Simulation summary

transition-state theory on r2SCAN+rVV10 run on adsorbed Ru monomer on a pseudomorphic Rh double layer on Cu(111) (remark: not checked against measurements; a lower site may have been missed; the adatom is metastable, as it's lower once it enters or rearranges the surface; a lower route may have been missed; the adatom is partly embedded, or the surface buckles under it; probably depends on the cell's size; functionals disagree on its spin; the slab's magnetism may be an artefact; the added element's arrangement is assumed; the prefactor is assumed, and may be tenfold off) finished: single-path hopping rate in the second most favorable direction at 25 °C = 1.4e+06 s⁻¹, single-path hopping rate in the second most favorable direction at 100 °C = 3.7e+07 s⁻¹, single-path hopping rate in the second most favorable direction at 250 °C = 1.7e+09 s⁻¹, single-path hopping rate in the second most favorable direction at 400 °C = 1.6e+10 s⁻¹
rev-vdW-DF2//r2SCAN+rVV10 run on F-terminated m-HfO2(-111) (18.3 F nm⁻²), reaction Hf* + 4 F* + 2 Zn(C2H5)2(g) → Hf vacancy + HfF2(C2H5)2(g) + 2 ZnF(C2H5)(g) at a top Hf atom (originally bonded to 6 F; already out on the surface, 6.3 Å from its lattice site), rebuilt surface geometry, in-plane cell area 1.31 nm² (remark: r2SCAN+rVV10 missed its lab check on which materials etch; the surface has many rebuilt forms, and lower ones may exist; the surface is metastable, as it has a lower form) finished: overall reaction energy per atom removed = 4.20 eV
DD-PBE0 on HSE06 geometries run on HfO2 (Pca21), Zr on Hf's site next to a vacancy of O, charge -1, spin 1/2, on the O site with 4 Hf at a mean 2.18 Å, about C1 symmetry, nucleus: Hf with 6 O at 2.05 to 2.22 Å, 3.22 Å from the atom with the most spin (remark: the electron may be partly the host's own) finished: N↑ − N↓ in the atom's Voronoi cell = 0.086 electrons
PW6B95-D3(BJ)//ωB97X-D3(BJ) run on the gas-phase oxidative addition RhCl(PF3) + HF → RhHClF(PF3) (remark: the same calculation in ωB97M-V missed its lab check on activation energies) finished: activation enthalpy ΔH‡ at 298 K for the singlet pathway from isolated reactants = 27.6 kJ mol⁻¹
rev-vdW-DF2 run on reaction Cu(hfac)(vtms)* → Cu(hfac)* + vtms* on Al-terminated θ-CuAl2(001) precovered with 1.6 hfac per nm², 1.83 nm² cell, hfac: hexafluoroacetylacetonate, vtms: vinyltrimethylsilane, SiC5H12 (remark: this method missed its lab check on clean surfaces' barriers; the surface itself rearranges; the layer rearranges into a higher form than its reference, and a lower one may exist; it binds differently on the clean surface; the clean surface's value is doubtful; further bonds break past the saddle) finished: transition-state energy relative to that on the clean surface, both referenced to the gas phase = 0.83 eV
DFT (r2SCAN) run on amorphous Ga-Zn-O with Ga:Zn = 1:5, O atom (bonded to 4 Zn; 3.58 Å from the defect) at an O vacancy holding two H (charge 0; as two H on metals; the missing O was bonded to 2 Ga and 1 Zn; nearest metals Ga at 1.8 Å, Zn at 2.0 Å, Ga at 2.8 Å, Zn at 3.2 Å and Zn at 3.3 Å) (remark: not checked against measurements; a learned potential made the glass; includes a lasting rearrangement of the glass; with the core hole its sign may differ) finished: initial-state O 1s core-level binding energy shift relative to the O average in the defect-free film = -0.20 eV, initial-state O 1s core-level binding energy shift relative to the same atom in the defect-free structure = -0.04 eV
ωB97M-V/SMD//B3LYP-D4 run on scission by HF(aq) with H3PO4(aq) of the Si–N bond in the SiH(OH)2-NHSiH3 cluster model of SiN_x, with 3 extra water molecules treated explicitly, 1 mol L⁻¹ preassembled etchant, via an associative pathway (remark: this method missed its lab check) finished: ΔG_RC relative to isolated reactants (T = 25 °C) = 21.5 kJ mol⁻¹, first transition-state Gibbs energy referenced to infinitely separated reactants (silicon–fluorine bond formation and 2 hydrogen transfers, 25 °C) = 39.3 kJ mol⁻¹, ΔG of the adduct intermediate with respect to the separate reactants at 25 °C = -18.0 kJ mol⁻¹, ΔG(separated reactants → product complex) at 25 °C = -50.7 kJ mol⁻¹
RPBE on r2SCAN geometries run on Au interstitial in a-TaB2, relaxed from the largest voids, site-averaged (remark: the same calculation in r2SCAN missed its lab check; a learned potential made the glass; other atoms move most in some hops; single hops understate the barrier to diffusion) finished: E_m of the easiest single hop = 1.97 eV, insertion energy at the transition state of the easiest hop, with respect to bulk Au = 4.01 eV
RPBE//rev-vdW-DF2 run on Zn(C2H5)–acac bond cleavage in Zn(C2H5)(acac)*, leaving Zn(C2H5)* and acac*, on Co(0001), acac: acetylacetonate (remark: this method puts whole depositions too far uphill; a bond is so stretched that an adsorbate may be little more than its pieces) finished: ΔE of reaction with adsorbates at infinite separation = -0.65 eV
r2SCAN on r2SCAN+rVV10 geometries run on bare Pt(111), C atom (in CH3Al; bonded to 3 H and Al) of reacted AlMe3 (split into CH3Al (on Pt) and 2 × CH3 (on Pt)), coverage 0.94 per nm² (remark: other products may be lower) finished: Bader atomic charge q(C) in the electronic ground state = -0.76 e, C Bader charge (core-hole state, incl. hole charge) = -1.37 e, gain in QTAIM electron population of the adsorbate due to the core hole (exaggerates the charge transfer) = 0.59
r2SCAN+rVV10 run on Si(OEt)4 adsorbed on bare Al(111), non-dissociative adsorption, θ = 0.91 nm⁻² finished: deformation energy of the substrate = 0.12 eV, ΔE_def of the adsorbate = 0.28 eV, interaction energy of adsorbate and substrate frozen in their adsorbed geometries = -1.28 eV, nonlocal dispersion contribution to the adsorption energy = -0.67 eV
HSE06 on r2SCAN geometries run on amorphous Ga-Zn-O with Ga:Zn = 1:2, O atom (bonded to 4 Zn; 3.01 Å from the defect) at an O vacancy (charge +2; the missing O was bonded to 1 Ga and 3 Zn; nearest metals Zn at 2.1 Å, Ga at 2.3 Å, Zn at 2.5 Å, Zn at 2.7 Å and Zn at 2.9 Å) (remark: such values missed their lab check; a learned potential made the glass; includes a lasting rearrangement of the glass) finished: NQCC C_Q for ¹⁷O = -1.87 MHz